r²SCAN predicts that the (010) surface of HoCo2Ga3 (space group Cmcm) (remark: on (010), N next to Ho, H to Co and Ho) has a dissociation barrier of adsorbed NH₃ (r2SCAN) of 1.28 eV, a dissociative adsorption barrier of gas-phase NH₃ (r2SCAN) of 0.27 eV and a r²SCAN transition state energy for dissociative chemisorption of NH₃ of 0.268 eV.
r2SCAN+rVV10 gives a neutral Te vacancy in Ag2BeSiTe4 (space group I-4) (Te-rich) a defect formation enthalpy ΔHf of 2.13 eV.